Fe₃Rh₄ intermetallic in R3̄, No. 148
functional: r2SCAN
shear modulus: 67 GPa
Young's modulus: 183 GPa

MnPt2B in R3m
functional: r2SCAN
shear modulus: 49 GPa
Young's modulus: 136 GPa

Na2CoAlO4 in Imma
functional: r2SCAN
shear modulus: 127 GPa
Young's modulus: 304 GPa

Mg₄Te₃S in Pmm2, No. 25
functional: r²SCAN+rVV10
shear modulus: 15 GPa
Young's modulus: 40 GPa

SnSc₃Fe₃CoO₁₂ in P6₃mc, No. 186
functional: r²SCAN+U
shear modulus: 67 GPa
Young's modulus: 179 GPa

Ta₅Ni₆Sn₆ intermetallic in Cm, No. 8
functional: r2SCAN
shear modulus: 79 GPa
Young's modulus: 201 GPa

WOs₃ intermetallic in P6₃/mmc, No. 194
functional: r2SCAN
shear modulus: 233 GPa
Young's modulus: 586 GPa

RhGaFeCuO₅ in P3m1, No. 156
functional: r²SCAN+U+rVV10
shear modulus: 53 GPa
Young's modulus: 147 GPa

MnThO3 in Pnma
functional: r²SCAN+U
shear modulus: 57 GPa
Young's modulus: 152 GPa

Ti₂Zr₂Fe₃Li₅O₁₅ in C2/c, No. 15
functional: r2SCAN
shear modulus: 42 GPa
Young's modulus: 111 GPa

Na2AgCr2O8 in C2/m
functional: r²SCAN+U
shear modulus: 19 GPa
Young's modulus: 51 GPa

Ca9Sn3O in P-3m1
functional: r2SCAN
shear modulus: 36 GPa
Young's modulus: 84 GPa